Computed values

cubic thallium platinum fluoride TlPtF3 (Pm-3m) | DFT-PBEsol | lowest optical phonon frequency at Γ (imaginary shown as negative) 28.49 cm⁻¹